Within vdW-DF, monoclinic Ga$_{5}$Al$_{2}$N$_{5}$AsP (Cm) (remark: doubtful: it includes the strain energy of another functional's geometry) is found to have a ΔH$_{mix}$ relative to Ga$_{5}$Al$_{2}$N$_{5}$P$_{2}$ (Cm) and Ga$_{5}$Al$_{2}$N$_{5}$As$_{2}$ (Cm) of 3.581 meV atom⁻¹.